{"formula": "the reaction CCHCHCHCO* → CCHCHCHC* + O* on Rh(111) precovered with 7.9 O per nm²", "case": "1.01 nm² cell", "xc": "RPBE//rev-vdW-DF2", "remark": "the barrier may be too high, as the path starts above the reactants' lowest state; the layer rearranges into a higher form than its reference, and a lower one may exist; the search may have missed a lower arrangement of the layer", "energy of the transition state less that on the clean surface, both relative to the gas [eV]": 2.57}
{"formula": "MoOCl4* dissociation to MoOCl3* + Cl* on Zn/Mo(110) with 14.3 Zn atoms/nm²", "case": "lateral cell area: 1.12 nm²", "xc": "rev-vdW-DF2", "remark": "this method missed its lab check on clean surfaces' barriers; DFT didn't follow the whole path; it binds differently on the clean surface; the clean surface's value is doubtful", "energy of the transition state less that on the clean surface, both relative to the gas [eV]": 4.02}
{"formula": "the reaction HCOOH* → COOH* + H* on Ru(0001) precovered with 1.3 PhEt per nm²", "case": "1.59 nm² cell, PhEt: ethylbenzene", "xc": "r2SCAN+rVV10//rev-vdW-DF2", "remark": "the same calculation in rev-vdW-DF2 missed its lab check on clean surfaces' barriers; the clean surface's cell may differ in width", "energy of the transition state less that on the clean surface, both relative to the gas [eV]": 0.09}
{"formula": "reaction Ir(EtCp)(chd)* → Ir(cyclo[CH2CHCHCHCHCH])(EtCp)* + H* on Ir(111) precovered with 7.4 O per nm²", "case": "1.61 nm² cell, chd: 1,3-cyclohexadiene", "xc": "rev-vdW-DF2", "remark": "this method missed its lab check on clean surfaces' barriers; it binds differently on the clean surface", "energy of the transition state less that on the clean surface, both relative to the gas [eV]": 0.07}